Q: What does optB86b-vdW on r²SCAN geometries give for chromium on the titanium site (Cr(Ti)) in hexagonal TiB2 (space group P6/mmm, no. 191)?
A: The magnetic moment of Cr is 0 μB.

Task: estimate the PBEsol on r²SCAN geometries result for interstitial chromium (Cr(i)) diffusion in cubic CoSi2 (space group Fm-3m, no. 225).
Answer: magnetic moment of Cr (in the lowest state) 1.11 μB